We ran r²SCAN on BaSrZn2 in P4/mmm, no. 123 and found that its mean Bader basin volume (Ba) is 31.0 Å³, its mean Bader basin volume (Sr) is 22.3 Å³ and its mean Bader basin volume (Zn) is 36.4 Å³.

When CaAu4Cd2 in I4/mmm, no. 139 is calculated with r²SCAN, the volume is 20.3 Å³ per atom.

We ran r2SCAN+rVV10 on CsTl2IF2 in P2_1/m, no. 11 and found that its electron mass (normal to the ab plane) is 0.42 m_e, its electron mass (along a) is 1.2 m_e and its electron mass (along b) is 1.6 m_e.

We ran r²SCAN on SrAuSi2 in P21/m and found that its states at the Fermi level per eV per atom of its element (Sr 4d) is 0.28, its states at the Fermi level per eV per atom of its element (Au 5d) is 0.069 and its states at the Fermi level per eV per atom of its element (Si 3p) is 0.22.

When Ti6Al2P in P-62m, no. 189 is calculated with r²SCAN, the nearest neighbours (Ti–P) is 2.46 Å and the nearest neighbours (Ti–Al) is 2.70 Å.

When BiPd2F8 in C2/m, no. 12 is calculated with r2SCAN+rVV10, the mean Bader charge (Bi) is 2.34 e, the mean Bader charge (Pd) is 1.41 e and the mean Bader charge (F) is -0.64 e.

When InAl2Cl8 in C2/m, no. 12 is calculated with r2SCAN+rVV10 shifted to the HSE06 gap, the computed onset above band gap is 0.05 eV, the onset of direct absorption at 10 per μm is 1.21 eV, the direct absorption at 589 nm is 0.00 per μm and the efficiency of an ideal solar cell 0.5 μm thick by direct absorption is 4.4 %.

We ran r²SCAN on SrBeGeO4 in I-4 and found that its electrons per atom (filled shells, Ge 4s) is 0.6, its band centre from the valence band top (filled shells, Ge 4s) is -6.54 eV, its electrons per atom (filled shells, Ge 4p) is 1.0, its band centre from the valence band top (filled shells, Ge 4p) is -3.44 eV, its electrons per atom (filled shells, O 2p) is 5.1 and its band centre from the valence band top (filled shells, O 2p) is -1.67 eV.

We ran r²SCAN on Ni5Cu in Cmmm, no. 65 and found that its field gradient Vzz (Cu) is 0.66 ×10²¹ V/m², its field gradient's asymmetry (Cu) is 0.85, its quadrupole coupling size (Cu) is 3.54 MHz and its highest NQR line (Cu) is 1.97 MHz.

When LaMgRu in Cmce is calculated with r²SCAN, the mean Bader basin volume (La) is 26.2 Å³, the mean Bader basin volume (Mg) is 9.4 Å³ and the mean Bader basin volume (Ru) is 36.6 Å³.

We ran r²SCAN on Mg2Rh5B3 in P4/mbm, no. 127 and found that its mean Bader charge (Mg) is 1.63 e, its mean Bader charge (Rh) is -0.60 e and its mean Bader charge (B) is -0.09 e.

We ran r2SCAN+U on CaCo(AsO4)F in C2/c, no. 15 and found that its net magnetic moment is 0.00 μB per atom.